DFT results

Q: What does DD-PBE0 on HSE06 geometries give for the (Be_B–Mg_B) defect complex in zinc-blende boron nitride (charge -1, spin 1/2, about Cs symmetry, nucleus: N with 4 B at 1.54 to 1.57 Å, 2.31 Å from the atom with the most spin, mean of 2 alike)?
A: The ¹⁴N Fermi contact hyperfine constant is 6.58 MHz, the dipolar hyperfine coupling T of ¹⁴N (A∥ = A_iso + 2T) is 3.70 MHz, the quadrupolar coupling constant C_Q for nitrogen-14 is 0.40 MHz and the net spin within the atom's Voronoi cell is 0.057 electrons.

Q: What does PBEsol on HSE06 geometries give for O on N's site next to Zr on Al's site in wurtzite AlN (space group P63mc) (charge 0, spin 1, about Cs symmetry, nucleus: N with 4 Al at 1.91 to 1.93 Å and 1 Zr at 2.69 Å, 2.69 Å from the atom with the most spin) (remark: the ground state is unsure)?
A: The ¹⁴N Fermi contact hyperfine constant is 7.61 MHz, the dipolar hyperfine coupling T of ¹⁴N (A∥ = A_iso + 2T) is -0.80 MHz, the quadrupolar coupling constant C_Q for nitrogen-14 is 0.87 MHz and the net spin within the atom's Voronoi cell is 0.091 electrons.